Simulation summary

KRbSe (space group F-43m); BEEF-vdW; volume 43.0 Å³ per atom
cubic Ba2TiGeO6 (space group Fm-3m), keeping the Sr2TiGeO6 lattice; r²SCAN; calculated band gap Eg 3.34 eV